| Formula | Case | Method | Remark | Result |
|---|---|---|---|---|
| underdense amorphous InGaZnO4 of density 5.24 g/cm³ | O atom (bonded to 1 In and 2 Zn at 1.90 to 2.05 Å), defect-free, quenched sample 2 | r2SCAN with semicore states | such values missed their lab check; a learned potential made the glass; the sign means little, as η is near 1 | electric quadrupole coupling constant C_Q of the O-17 nucleus -4.83 MHz |
| indium gallium oxide (amorphous, 1 In per 5 Ga) | O atom (bonded to 3 Ga; 2.65 Å from the defect) at an O vacancy holding one H (charge +1; as H on metal; the missing O was bonded to 3 Ga; nearest metals Ga at 1.9 Å, Ga at 2.1 Å, Ga at 2.3 Å, In at 3.0 Å and Ga at 3.4 Å) | r²SCAN | such values missed their lab check; a learned potential made the glass | electric quadrupole coupling constant C_Q of the O-17 nucleus 5.60 MHz; ηQ 0.04 |
| non-crystalline In–Ga–Zn oxide with [In]:[Ga]:[Zn] = 2:1:1 | O atom (bonded to 2 In and 1 Ga; 3.17 Å from the defect) at interstitial H (charge -1; as H on metal; nearest metals In at 1.8 Å, In at 1.9 Å, Ga at 2.8 Å, In at 3.4 Å and Ga at 3.5 Å) | r²SCAN | such values missed their lab check; a learned potential made the glass; usually not the lowest form at this charge | electric quadrupole coupling constant C_Q of the O-17 nucleus -3.74 MHz; ηQ 0.80 |
| gallium zinc oxide (amorphous, 1 Ga per 5 Zn) | O atom (bonded to 1 Ga and 2 Zn at 1.79 to 1.98 Å), defect-free, quenched sample 2 | r2SCAN with semicore states | such values missed their lab check; a learned potential made the glass | electric quadrupole coupling constant C_Q of the O-17 nucleus 4.15 MHz |
| amorphous In-Ga oxide (In:Ga = 1:1) | O atom (bonded to 1 In and 2 Ga; 1.64 Å from the defect) at interstitial H (charge +1; as a hydroxyl; nearest metals Ga at 2.3 Å, Ga at 2.3 Å, Ga at 2.5 Å, Ga at 2.9 Å and In at 3.2 Å) | LAK on r2SCAN geometries | such values missed their lab check; a learned potential made the glass | electric quadrupole coupling constant C_Q of the O-17 nucleus -4.59 MHz |
| amorphous In-Zn oxide (In:Zn = 1:1) | O atom (bonded to 2 In and 1 Zn at 2.04 to 2.11 Å), defect-free, quenched sample 3 | r2SCAN with semicore states | such values missed their lab check; a learned potential made the glass | electric quadrupole coupling constant C_Q of the O-17 nucleus 3.65 MHz |
| amorphous In-Ga-Zn oxide (In:Ga:Zn = 2:1:2) | O atom (bonded to 2 In, 1 Ga and 1 Zn at 1.95 to 2.26 Å), defect-free, quenched sample 3 | r²SCAN | such values missed their lab check; a learned potential made the glass | electric quadrupole coupling constant C_Q of the O-17 nucleus 2.42 MHz; ηQ 0.33 |
| non-crystalline In–Ga–Zn oxide with [In]:[Ga]:[Zn] = 1:4:1 | O atom (bonded to 3 Ga and 1 Zn; 3.84 Å from the defect) at an O vacancy (charge +2; the missing O was bonded to 1 In and 2 Ga; nearest metals Ga at 2.1 Å, Ga at 2.3 Å, Ga at 2.5 Å, In at 2.9 Å and Ga at 2.9 Å) | r²SCAN | such values missed their lab check; a learned potential made the glass | electric quadrupole coupling constant C_Q of the O-17 nucleus 2.97 MHz; ηQ 0.61 |
| am-Ga2O3 | O atom (neighbours Ga at 1.82 Å (which has 5 O), Ga at 1.84 Å (4 O), Ga at 1.89 Å (4 O); 3.07 Å from the defect) at an O vacancy (charge +2; the missing O was bonded to 3 Ga; nearest metals Ga at 2.2 Å, Ga at 2.4 Å, Ga at 2.7 Å, Ga at 3.4 Å and Ga at 3.5 Å) | LAK on r2SCAN geometries | such values missed their lab check; a learned potential made the glass | electric quadrupole coupling constant C_Q of the O-17 nucleus 4.54 MHz; ηQ 0.64 |
| non-crystalline In–Ga–Zn oxide with [In]:[Ga]:[Zn] = 5:1:3 | O atom (bonded to 4 In at 2.13 to 2.28 Å), defect-free, quenched sample 4 | r²SCAN | such values missed their lab check; a learned potential made the glass | electric quadrupole coupling constant C_Q of the O-17 nucleus -1.04 MHz; ηQ 0.14 |
| non-crystalline In–Ga–Zn oxide with [In]:[Ga]:[Zn] = 3:1:2 | O atom (bonded to 2 In and 1 Ga; 2.81 Å from the defect) at an O vacancy (charge +2; the missing O was bonded to 1 In, 1 Ga and 2 Zn; nearest metals Zn at 2.6 Å, Zn at 2.9 Å, Ga at 3.1 Å, In at 3.1 Å and In at 3.4 Å) | LAK on r2SCAN geometries | such values missed their lab check; a learned potential made the glass; includes a lasting rearrangement of the glass | electric quadrupole coupling constant C_Q of the O-17 nucleus 3.73 MHz |
| non-crystalline In–Ga–Zn oxide with [In]:[Ga]:[Zn] = 10:1:1 | O atom (neighbours In at 2.04 Å (which has 4 O), In at 2.07 Å (5 O), In at 2.15 Å (5 O); 2.58 Å from the defect) at an O vacancy holding one H (charge +1; as H on metal; the missing O was bonded to 3 In; nearest metals In at 2.0 Å, In at 2.3 Å, In at 2.4 Å, In at 3.1 Å and In at 3.6 Å) | r²SCAN | such values missed their lab check; a learned potential made the glass | electric quadrupole coupling constant C_Q of the O-17 nucleus 5.28 MHz; ηQ 0.32 |